Simulation summary

1. monoclinic Be₂Zn₄TeSe₅ (Cm): HSE06 formation energy -0.8 eV per atom
2. orthorhombic Y₂Rh₃PdGa₄ (C222), substitutional titanium impurity at the yttrium site (TiY), substituted fraction x = 1/6: r2SCAN density of states within about 0.4 eV of the Fermi energy 0.546 states/eV per atom
3. (010)-oriented orthorhombic Zr₂ZnSi surface (Amm2), slab thickness = 7.6 Å: r²SCAN+D3(BJ) vacuum work function 3.8 eV
4. Hf4TiN5 (I4/m): PET-OMat-S (machine-learned potential) average volume per atom 11 Å³ per atom
5. SrPd4Al8 (C2/m), Au substituting for Pd, 1 in 8: r²SCAN+SOC (remark: doubtful: it includes the strain energy of another functional's geometry) substitutional energy 0.8 eV
6. Au3In3BiSb2 (P3m1), Hg substituting for Au (next to 4 In and 4 Sb), 1 in 12: HSE06 density of states within about 0.4 eV of the Fermi energy 0.375 states/eV per atom
7. hexagonal Hf₆RuIn₂ (P6̄2m), neutral antisite ruthenium on the hafnium sublattice (RuHf) (13-fold site), relative to the pure elements, supercell of 27 atoms: r2SCAN formation energy 0.5 eV
8. monoclinic Nb₂TiC₃ (C2/m), substitutional oxygen impurity at the carbon site (OC) (site 1 of 2), substituted fraction x = 1/18: optPBE-vdW density of states within about 0.4 eV of the Fermi energy 0.326 states/eV per atom